Calculated properties

At the r2SCAN with half a core hole level, an O atom (neighbours Ga at 1.81 Å (which has 4 O), In at 2.06 Å (6 O), In at 2.10 Å (5 O)) in InGaZnO4 (amorphous) (pristine structure from quench run 8, 1 eV line broadening, absolute energy scale set by the measured peak of ZnO) (remark: not checked against measurements; a learned potential made the glass) shows an O K-edge absorption cross section at the 1st of 3 peaks of 0.75 Mb, an O K-edge XANES peak height (absolute cross section, 2nd of 3 peaks) of 0.97 Mb and a peak absorption cross section σ_peak at the oxygen K edge (3rd peak out of 3) of 0.95 Mb.
At the r2SCAN on r2SCAN+rVV10 geometries level, intact adsorbed (2,4-dimethylpentadienyl)(ethylcyclopentadienyl)ruthenium on uncovered (110) face of tungsten (adsorbate coverage of 0.88 per nm²) (remark: partly dissociated, with a bond stretched by over 18%) shows a work function (WF) of the surface with the adsorbed species of 3.14 eV.
At the r2SCAN ΔSCF on r2SCAN+rVV10 geometries level, a C atom (in C9H24N3Zr; bonded to 2 H, N and C; C-N 1.47 Å, C-C 1.53 Å) of reacted Zr(NEtMe)4 (split into C9H24N3Zr (on O and Si) and C3H8N (on Si)) on surface of dried amorphous SiO2, with exposed Si atoms under strain and 1.4 free OH per square nanometre (adsorbate coverage of 0.69 per nm²) (remark: its lab check passed, but had no case like this; one small patch, and a learned potential made the glass; the surface is metastable, as it has a lower form; other products may be lower) shows a C 1s binding energy (referenced to the vacuum level of the adsorbate-free surface, calibrated to one measured line) of 290.36 eV.
At the transition-state theory on r2SCAN+rVV10 level, the reaction C2H2(g) → C2H2* (addition to dangling bonds; one C atom bonds to each site) at the two atoms of one dimer (bare Ge and bare Ge) on bare silicon (001) wafer surface, 2×1 reconstructed (lateral cell area of 2.36 nm²) (remark: this method missed its lab check on barriers) shows a log10 k (s⁻¹) for barrier crossing from the adsorbed state, 1000 °C of 11.2.
According to r2SCAN+rVV10, a free-standing (112) slab of tetragonal (P42/nmc) HfO2 with 8 cation layers (1 oxygen per 36 Å² of each face exchanged for 2 chlorine apiece, indices for lattice parameters 3.6, 3.6 and 5.2 Å) (remark: not checked against measurements; it may have no barrier to the lower form; only metastable) has a mean interplanar spacing of cation planes 1 and 2 over both film surfaces, indexed from each surface inwards of 1.678 angstrom, a mean interplanar spacing of cation planes 2 and 3 over both film surfaces, indexed from each surface inwards of 1.847 angstrom, a mean interplanar spacing of cation planes 3 and 4 over both film surfaces, indexed from each surface inwards of 1.815 angstrom and a mean interplanar spacing of cation planes 4 and 5 over both film surfaces, indexed from each surface inwards of 1.789 angstrom.
According to r2SCAN with HSE06 band edges + a hydrogenic model with r2SCAN's band mass, silicon substituting for aluminum in AlN (remark: the host's gap may be too narrow; this method missed its lab check) has an ε(+1/0) − Ev of 5.53 eV and an Ec − ε(+1/0) of 0.06 eV. Measurements on AlN (P63mc) find a defect level below the conduction band of 250 meV, or 0.25 eV (for Si, donor, activation energy) and a defect level below the conduction band of 0.32 eV (for Si, donor, activation energy, Hall effect).
At the PBE0-D3(BJ)//ωB97X-D3(BJ) level, gaseous HfCp(OMe)2 (name: (cyclopentadienyl)dimethoxohafnium) (remark: not checked against measurements) shows a vertical ionisation energy (VIE) of 5.77 eV and an adiabatic ionization energy of 5.65 eV.
At the CCSD(T)//ωB97X-D3(BJ) level, the gas-phase ion-pair formation e⁻ + SnMe2Br → SnMe2⁺ + Br⁻ + e⁻ (remark: not checked against measurements) shows a thermodynamic energy threshold E_thr at 0 K of 6.89 eV.
At the rev-vdW-DF2 level, the surface reaction AlF2_ads → AlF_ads + F_ads on single-crystal Rh(111) (remark: this method missed its lab check) shows an energy barrier for the surface reaction from the adsorbed initial state of 1.21 eV.
At the LAK + Boltzmann transport with a constant mean free path level, BiPdTe (P213, cubic) (r2SCAN-relaxed structure) (remark: the same calculation in r2SCAN missed its lab check; without dispersion, so weakly bound layers or chains may lie too far apart; the mean Hall coefficient's sign depends on the scattering that is assumed) shows an ordinary Hall coefficient for ωcτ ≪ 1 at 295 K (RH < 0 for electrons) of 2.00 ×10⁻¹⁰ m³/C.
At the r2SCAN+rVV10//rev-vdW-DF2 level, NO adsorbed on Si-terminated tetragonal MoSi2(112) (lateral cell area: 1.24 nm²) (remark: not checked against measurements) shows a mean adsorption energy per adsorbate at 0.8 per nm² (negative values mean binding) of -2.55 eV.
At the r2SCAN + T-matrix and Boltzmann transport level, a vanadium substitutional in Si (charge state -1, 2 unpaired electrons, free-carrier scattering neglected, defect concentration 1 × 10²⁰ cm⁻³) (remark: this method missed its lab check on dopants that give free carriers; leaves out scattering by the defect's spin or reorientation) shows a 300 K lattice thermal conductivity with phonon MFPs boundary-limited to 20 nm of 13.0 W m-1 K-1, a 300 K lattice thermal conductivity with phonon MFPs boundary-limited to 100 nm of 25.0 W m-1 K-1 and a 300 K lattice thermal conductivity with phonon MFPs boundary-limited to 1000 nm of 42.0 W m-1 K-1.